When Tl on Si's site at the intrinsic stacking fault on (111) in Si [Fd-3m] (charge -1, relative to its site in the bulk) is calculated with PBEsol on rescaled r²SCAN geometries (VASP) (remark: not checked against measurements), the site energy at 0.4 Å from the fault center (hexagonal stacking) is -0.110 eV and the site energy at 2.8 Å from the fault center (hexagonal stacking) is -0.078 eV.
We ran HSE06 on r²SCAN geometries (VASP) on Al on C's site at the intrinsic stacking fault on (111) in silicon carbide [F4̄3m, No. 216] (charge -1, relative to its site in the bulk on the polar fault's lower-energy side) (remark: not checked against measurements; uncertain by about 0.01 eV from the potential step across the fault) and found that its site energy at 0.3 Å from the fault center toward the anion face (hexagonal stacking) is 0.126 eV, its E_seg (hexagonal stacking, 2.2 Å from the fault midplane toward the cation face) is 0.291 eV and its relative energy of the site in a cubic-stacked layer 2.8 Å from the fault centre towards the anion-terminated face is 0.004 eV.